DFT results

ordered In0.75Al0.125Ga0.125N (space group Cm) by LAK (remark: doubtful: it includes the strain energy of another functional's geometry) → mixing energy relative to In3AlN4 and In3GaN4 in the C2/m structure 0.802 meV per atom